Computed values

crystal  symmetry  case  method  result
LaZnAl  C2/m  -  GGA-PBEsol  density of states within about 0.4 eV of the Fermi level 0.601 states/eV per atom; shear modulus (Hill average) 40.08 GPa; Young's modulus (Hill average) 97.93 GPa; Poisson's ratio (Hill average) 0.222; longitudinal speed of sound in a polycrystal 4.411 km/s; transverse speed of sound in a polycrystal 2.637 km/s
LaScAl$_{4}$  Pmma  -  DFT-LDA  density of states within about 0.4 eV of the Fermi level 0.580 states/eV per atom
Y$_{5}$Rh$_{2}$Pt  Fmmm  neutral vacant Pt site, cell size N$_{atoms}$ = 32  r2SCAN+SOC  density of states within about 0.4 eV of the Fermi level 0.828 states/eV per atom
CaAu2  Imma  -  GGA-PBEsol  density of states within about 0.4 eV of the Fermi level 0.334 states/eV per atom